Computed values

With r²SCAN+rVV10 shifted to the HSE06 gap, we obtain for Sb2O2BrCl [P4mm] an ordinary index n_o at 589 nm (E ⊥ c) of 2.75 and an index of refraction for c-polarized light (589 nm) of 2.43.

Calculations on Sm4Si2O7Se3 [I41/amd] with r²SCAN shifted to the HSE06 gap yield an ordinary index n_o at 589 nm (E ⊥ c) of 2.38 and an index of refraction for c-polarized light (589 nm) of 2.37.

Calculations on Ag2HgGeTe2S2 [C2] with r²SCAN+rVV10 shifted to the HSE06 gap yield a principal refractive index at 589 nm (axis nearly normal to the ab plane) of 3.21, a b-axis refractive index at 589 nm of 3.24 and a RI at 589 nm (vibration direction 9° from a) of 3.67.

With r²SCAN shifted to the HSE06 gap, we obtain for CuMnGaS3 [Cm] a refractive index (589 nm, nearly ⊥ bc plane) of 2.76, a refractive index for 589 nm light polarised at an angle of 45° to the b-axis of 2.81 and a refractive index at 45° from [001] at a wavelength of 589 nm of 2.82.